According to WC, Cu3InGa2O6 (No. 12) has a CuGaO2–CuInO2 mixing energy (R-3m endmembers as reference) of 15.49 meV/atom.